DFT results

compound; space group; case; functional; remark; result
Ga2TeS; -; V(S)^{0} center in a sheet, 48-atom simulation cell; r²SCAN; doubtful; valence band maximum below the vacuum level 5.02 eV
InGaSb2; Pmc21; -; r²SCAN; -; "lattice constant a 4.458 angstrom; lattice constant b 7.754 angstrom; c-axis length 7.371 angstrom"